DFT results

According to DFT-r2SCAN, Sc2MnGeSi [C2/m, no. 12] has a formation energy of -0.78 eV atom⁻¹.
According to DFT-r2SCAN, Fr3Zn2F8 [R-3m, no. 166] has a formation energy of -2.51 eV atom⁻¹.
At the r2SCAN+rVV10 level, BaPaAs2 [R-3m] shows a formation energy of -1.33 eV atom⁻¹.
According to r2SCAN+U, Li4CoHfO6 [C2, no. 5] has a formation energy of -2.34 eV atom⁻¹.
According to DFT-r2SCAN, LiZrPdAl [F-43m] has a formation energy of -0.67 eV atom⁻¹.
At the DFT-r2SCAN level, Cs2PdPu3O12 [C2/m, no. 12] shows a formation energy of -2.21 eV atom⁻¹.
According to r2SCAN+U+rVV10, RbPbMn2Br8 [P-3, no. 147] has a formation energy of -1.14 eV atom⁻¹.
According to r2SCAN+rVV10, RbLiGe [C2/m, no. 12] has a formation energy of -0.25 eV atom⁻¹.
According to DFT-r2SCAN, LaZn2Ge [P4/mmm, no. 123] has a formation energy of -0.30 eV atom⁻¹.
According to DFT-r2SCAN, CaMgGa2 [Fm-3m, no. 225] has a formation energy of -0.33 eV atom⁻¹.
At the DFT-r2SCAN level, LaCu2GaAl [I-4m2] shows a formation energy of -0.43 eV atom⁻¹.
At the r2SCAN+rVV10 level, ZnBrCl [Cmc2_1, no. 36] shows a formation energy of -1.22 eV atom⁻¹.